{"formula": "monoclinic VMoGe4", "sg": "C2/m", "xc": "DFT (r2SCAN)", "bulk modulus [GPa]": 149}
{"formula": "tetragonal Au2RhIn", "sg": "P4/mmm", "xc": "DFT (r2SCAN)", "ε_2 at 0.5 eV excluding the intraband (Drude) term": 24, "ε_2 at 0.75 eV excluding the intraband (Drude) term": 21, "ε_2 at 1 eV excluding the intraband (Drude) term": 29, "ε_2 at 1.25 eV excluding the intraband (Drude) term": 27, "ε_2 at 1.5 eV excluding the intraband (Drude) term": 22, "ε_2 at 2 eV excluding the intraband (Drude) term": 16}
{"formula": "NdPt2Ge2", "sg": "P4/nmm", "xc": "DFT (r2SCAN)", "neodymium 5d occupation number per atom": 2.2, "occupied Nd 5d band centre relative to E_F [eV]": -2.75, "platinum 5d occupation number per atom": 9.0, "occupied Pt 5d band centre relative to E_F [eV]": -4.01, "germanium 4s occupation number per atom": 1.4, "occupied Ge 4s band centre relative to E_F [eV]": -9.43}
{"formula": "tetragonal Ag2GaSnS4", "sg": "I-4", "xc": "hybrid DFT (HSE06)", "theoretical electronic band gap [eV]": 0.0}
{"formula": "rhombohedral Au3AsS3", "sg": "R3c", "xc": "r²SCAN shifted to the HSE06 gap", "static refractive index n(0)": 2.90, "high-frequency relative permittivity": 8.39, "refractive index at 589 nm": 3.22, "birefringence Δn at long wavelengths": 0.029, "birefringence at a wavelength of 589 nm": 0.069, "direct absorption edge (α = 1 μm⁻¹) [eV]": 2.68}
{"formula": "tetragonal TiNbMnRh", "sg": "P4mm", "xc": "DFT (r2SCAN)", "absorption cross section per particle volume (C_abs/V) for a small sphere immersed in water, 400 to 700 nm [μm²/μm³]": 11, "absorption cross section per particle volume (C_abs/V) for a small sphere immersed in water, 700 to 1350 nm [μm²/μm³]": 3.6}
{"formula": "orthorhombic TlCuPuS3", "sg": "Cmcm", "xc": "DFT (r2SCAN)", "energy above the convex hull [meV/atom]": 0.0, "energy of cohesion [eV/atom]": 4.21, "volumetric mass density [g/cm3]": 7.05, "heat of formation with spin-orbit effects included [eV/atom]": -1.174}
{"formula": "InGa4Sn", "sg": "P6/mmm", "xc": "DFT (r2SCAN)", "width of the hyperbolic region [eV]": 0.00, "interband ε_2 averaged over 800–2500 nm": 56}
{"formula": "hexagonal BaPd2In", "sg": "P63/mmc", "xc": "DFT (r2SCAN)", "width of the hyperbolic region [eV]": 0.00, "interband ε_2 averaged over 800–2500 nm": 18}
{"formula": "monoclinic ErYNCl3", "sg": "C2/m", "xc": "r²SCAN+rVV10 shifted to the HSE06 gap", "static refractive index n(0)": 1.99, "high-frequency relative permittivity": 3.95, "refractive index at 589 nm": 2.04, "birefringence Δn at long wavelengths": 0.057, "birefringence at a wavelength of 589 nm": 0.065, "Abbe number": 28}
{"formula": "triclinic C10H10CaO8S2", "sg": "P-1", "xc": "r²SCAN+rVV10", "bandgap pressure coefficient α_P [meV/GPa]": -72.9, "theoretical band gap volume deformation potential [eV]": 1.76, "theoretical change in the smallest direct energy gap per unit volumetric strain [eV]": 1.76, "inverse volume compressibility [GPa]": 24.1}
{"formula": "rhombohedral Zr2Ag2Zn15", "sg": "R-3m", "xc": "DFT (r2SCAN)", "wavelength of the reflectance dip [nm]": 580, "R at the reflectance dip [%]": 49}
{"formula": "trigonal SrGaGe2", "sg": "P-3m1", "xc": "DFT (r2SCAN)", "ε_2 at 0.5 eV excluding the intraband (Drude) term": 6.2, "ε_2 at 0.75 eV excluding the intraband (Drude) term": 5.5, "ε_2 at 1 eV excluding the intraband (Drude) term": 5.2, "ε_2 at 1.25 eV excluding the intraband (Drude) term": 5.8, "ε_2 at 1.5 eV excluding the intraband (Drude) term": 12, "ε_2 at 2 eV excluding the intraband (Drude) term": 19}
{"formula": "monoclinic RbLiMnCl4", "sg": "P21/m", "xc": "r²SCAN+U+rVV10 shifted to the HSE06 gap", "static refractive index n(0)": 1.69, "high-frequency relative permittivity": 2.87, "refractive index at 589 nm": 1.72, "birefringence Δn at long wavelengths": 0.030, "birefringence at a wavelength of 589 nm": 0.031, "Abbe number": 45}
{"formula": "hexagonal ZrCuAuAl", "sg": "P-6m2", "xc": "DFT (r2SCAN)", "ρλ product along the least favorable axis [×10⁻¹⁶ Ω m²]": 23.3}
{"formula": "Co2N", "sg": "Pnnm", "xc": "hybrid DFT (HSE06)", "effective mass of holes m_h along the highest-mass direction [mₑ]": 1.0, "hole density-of-states effective mass [mₑ]": 2.4, "VB effective density of states at 300 K [cm⁻³]": 9.2e+19}
{"formula": "orthorhombic Ta3V3Pt2", "sg": "Pmm2", "xc": "DFT (r2SCAN)", "mean Bader basin volume V_Bader of Ta [Å³]": 15.1, "mean Bader basin volume V_Bader of V [Å³]": 11.5, "mean Bader basin volume V_Bader of Pt [Å³]": 23.1}
{"formula": "rhombohedral La6Rh2IrPt", "sg": "R3", "xc": "DFT (r2SCAN)", "Drude plasma energy ħΩ_p [eV]": 2.35, "rms electron group velocity at E_F [×10⁵ m/s]": 3.00, "λ × ρ_0 [×10⁻¹⁶ Ω m²]": 28.6, "ω_p,min [eV]": 2.31, "ω_p,max [eV]": 2.44, "resistivity × MFP along the best axis [×10⁻¹⁶ Ω m²]": 28.1}
{"formula": "orthorhombic Ho2Ru3Ge5", "sg": "Ibam", "xc": "DFT (r2SCAN)", "N(E_F) [per eV per atom]": 0.14}
{"formula": "orthorhombic Ru2Ge3", "xc": "DFT (r2SCAN)", "bulk modulus [GPa]": 185}
{"formula": "Co2S3", "sg": "R-3c", "xc": "DFT (r2SCAN)", "volume per atom [Å³ per atom]": 14}
{"formula": "orthorhombic Am2Pd2Zn", "sg": "Immm", "xc": "DFT (r2SCAN)", "net magnetic moment μ [Bohr magnetons per atom]": 2.9}
{"formula": "trigonal Cs3Pb2MgF9", "sg": "P-3m1", "xc": "DFT (r2SCAN)", "DOS effective mass m_d* of the conduction band [mₑ]": 0.75, "effective density of states in the conduction band at 300 K [cm⁻³]": 1.6e+19, "gap to the next-higher conduction band [eV]": 0.10, "hole effective mass m_p* [mₑ]": 2.2, "hole density-of-states effective mass [mₑ]": 2.9, "VB effective density of states at 300 K [cm⁻³]": 1.2e+20}
{"formula": "tetragonal Pd15AgBi4", "sg": "P4/mmm", "xc": "DFT (r2SCAN)", "CIE L*": 85, "a* coordinate in CIELAB color space": 0.00, "CIE 1976 b* coordinate": 2, "metric chroma C*_ab": 2}